DFT results

With PET-OMAD-S (machine-learned potential), we obtain for rhombohedral TaNb2Mo4 (R3m) a V/N of 16.7 Å³/atom.

With MS2, we obtain for monoclinic CdAl4SbAs3Se (Pm) (biaxially strained by +2.25% in the (100) plane) a computed energy gap of 1.27 eV.

With PBEsol, we obtain for tetragonal Ca4SnTe5 (I4/mmm) a lowest zone-centre optic mode frequency (negative when imaginary) of 26.03 cm^-1.

Calculations on rhombohedral GaB4N3P2 (R3m) with mTASK yield a computed energy gap of 1.01 eV.

With PBEsol+DMFT, we obtain for cubic Ti4Co3IrAs4 (P-43m) a largest persistent d-electron local moment in the paramagnet of 0.060 μB and a max. instantaneous d moment of 1.577 μB.

Calculations on Sr4ZnCdGe4O2S12 (P-4) with r2SCAN yield a computed lowest direct band-gap energy E_dir of 2.967 eV.

Calculations on rhombohedral WAl5 (R32) (biaxially strained by -1% in the (10-10) plane) with OFR2 yield a density of states within about 0.2 eV of the Fermi energy of 0.256 states/eV per atom, an E(ε) − E(0) of 3.118 meV/atom and a mean in-plane stress σ∥ (positive = tensile) of -3.102 GPa.

Calculations on cubic MgLaYAl (P-43m) with r2SCAN yield a volumetric mass density of 4.227 g/cc, an average nearest-neighbour interatomic distance of 3.236 Å and a lattice constant a of 7.598 Å.